Computed values

crystal, space group, system, functional, result
AlSb, F-43m, "recoiling Sb atom, bonded to 4 Al, 144-atom cell at 0 K, kicked along [0.32 -0.48 1], 26° from pointing at a bonded neighbour, on a line that passes 1.2 Å from the Al atom 2.4 Å ahead", r²SCAN molecular dynamics, maximum displacement of the primary knock-on atom after a recoil of 6.91 eV 1.69 Å; maximum displacement of the primary knock-on atom after a recoil of 8.29 eV 1.97 Å; maximum displacement of the primary knock-on atom after a recoil of 9.95 eV 2.39 Å; maximum displacement of the primary knock-on atom after a recoil of 11.9 eV 3.03 Å; maximum displacement of the primary knock-on atom after a recoil of 13.1 eV 3.34 Å; maximum displacement of the primary knock-on atom after a recoil of 14.3 eV 3.60 Å
GaAs, F-43m, "recoiling As atom, bonded to 4 Ga, 144-atom cell at 0 K, kicked about 3° off [110], 33° from pointing at a bonded neighbour, on a line that passes 0.2 Å from the As atom 4.0 Å ahead", r²SCAN molecular dynamics, maximum displacement of the primary knock-on atom after a recoil of 18.8 eV 4.85 Å